Computed values

Calculations on wide sample 9 of the contact of amorphous Ti0.50(Si,Ge)0.50 on Si0.5Ge0.5 with Ge replaced by C at plane 3, site 5 (2 Ge and 2 Si neighbours) with r2SCAN yield a V_doped − V_undoped of -16.3 Å^3, an energy retained once the dopant has been removed of 0.00044 eV and an absolute residual ΔV after dopant removal of 0.082 Å^3. Calculations on Sb substituting for Si in plane 1 (site 1, 4 Si neighbors) at the a-Pt0.50Si0.50/Si interface, sample 1 with r2SCAN yield a V_doped − V_undoped of 7.87 Å^3, an energy retained once the dopant has been removed of 0.00060 eV and an absolute residual ΔV after dopant removal of 0.23 Å^3.